DFT results

We ran transition-state theory on ωB97M-V//r²SCAN+rVV10 on the reaction [C4H9O3P]H* + Ru(EtCp)(dmpd) → [C4H9O3P]Ru(EtCp)* + Hdmpd (Ru(EtCp)(dmpd) = (2,4-dimethylpentadienyl)(ethylcyclopentadienyl)ruthenium) at a full inhibitor layer of butylphosphonic acid (bound by BuPO3H2 + OH* → PC4H10O3* + H2O; 0.7 per nm²) on methylated amorphous SiO2 with 2.8 Si-CH3/nm² and 1.4 OH/nm² (model of SiOCH) (surface cell area 1.45 nm², p = 10 Pa) (remark: not checked against measurements; from a constrained structure, not a true saddle; one patch of a glass that a learned potential made; the slab may have a lower form; the top may be a constrained point on the way into the layer; with estimated vibrations) and found that its log10 of the net rate per site in s⁻¹ at 150 °C, for this reaction in the absence of competing ones is -11.7, its log10 of the net rate per site in s⁻¹ at 250 °C, for this reaction in the absence of competing ones is -9.7 and its log10 of the net rate per site in s⁻¹ at 350 °C, for this reaction in the absence of competing ones is -8.4. We ran transition-state theory on ωB97M-V//r²SCAN+rVV10 on the reaction N-H* + Ru(EtCp)2 → N-Ru(EtCp)* + EtCpH (Ru(EtCp)2 = bis(ethylcyclopentadienyl)ruthenium) at a full inhibitor layer of trichloro(propyl)silane (bound by Si(nPr)Cl3 + H* → SiC3H7Cl2* + HCl; 2.6 per nm²) on amorphous Si3N4 with 4.3 NH2 and 4.3 NH per 100 Å² of surface (surface cell area 1.16 nm², p = 10 Pa) (remark: not checked against measurements; a higher saddle may lie on the way; its edge-sharing tetrahedra may be unusually reactive; one patch of a glass that a learned potential made; the slab has a lower form; with estimated vibrations) and found that its log10 of the net rate per site in s⁻¹ at 150 °C, for this reaction in the absence of competing ones is -44.9, its log10 of the net rate per site in s⁻¹ at 250 °C, for this reaction in the absence of competing ones is -36.6 and its log10 of the net rate per site in s⁻¹ at 350 °C, for this reaction in the absence of competing ones is -30.9. When the reaction Ru(chd)(CO)3 → Ru(chd)(CO)3* (between the inhibitors; Ru(chd)(CO)3 = tricarbonyl(1,3-cyclohexadiene)ruthenium) at a full inhibitor layer of pyridine (bound by pyridine → pyridine*; 2.5 per nm²) on clean (0001) facet of Ru (surface cell area 1.57 nm², p = 10 Pa) is calculated with transition-state theory on r²SCAN+rVV10 (remark: not checked against measurements; from a constrained structure, not a true saddle; the inhibitors move aside, over an unknown barrier; the top may be a constrained point on the way into the layer; with estimated vibrations), the log10 of the net rate per site in s⁻¹ at 150 °C, for this reaction in the absence of competing ones is -8.1, the log10 of the net rate per site in s⁻¹ at 250 °C, for this reaction in the absence of competing ones is -7.2 and the log10 of the net rate per site in s⁻¹ at 350 °C, for this reaction in the absence of competing ones is -6.6. When the reaction [C7H5O]* + Mo(CO)6 → [C7H5O]Mo(CO)5* + CO at a full inhibitor layer of benzaldehyde (bound by benzaldehyde → C7H5O* + ½ H2; 2.0 per nm²) on clean (110) facet of W (surface cell area 1.48 nm², p = 10 Pa) is calculated with transition-state theory on optB88-vdW//r²SCAN+rVV10 (remark: not checked against measurements; with estimated vibrations), the log10 of the net rate per site in s⁻¹ at 150 °C, for this reaction in the absence of competing ones is -12.1, the log10 of the net rate per site in s⁻¹ at 250 °C, for this reaction in the absence of competing ones is -10.3 and the log10 of the net rate per site in s⁻¹ at 350 °C, for this reaction in the absence of competing ones is -9.0. When the reaction O-H* + SnCl4 → O-SnCl3* + HCl on amorphous Al2O3 film surface with an areal OH density of 7.2/nm² (surface cell area 1.11 nm², p = 10 Pa) is calculated with transition-state theory on HSE06-D3(BJ)//r²SCAN+rVV10 (remark: r2SCAN+rVV10 missed its lab check on sticking probabilities; one patch of a glass that a learned potential made; other bonds change too; the adsorbed product is no minimum; the products lie above the transition state; the slab has a lower form), the log10 of the net rate per site in s⁻¹ at 150 °C, for this reaction in the absence of competing ones is 2.9, the log10 of the net rate per site in s⁻¹ at 250 °C, for this reaction in the absence of competing ones is 4.1, the log10 of the net rate per site in s⁻¹ at 350 °C, for this reaction in the absence of competing ones is 4.1 and the log10 of the net rate per site in s⁻¹ at 450 °C, for this reaction in the absence of competing ones is 4.0.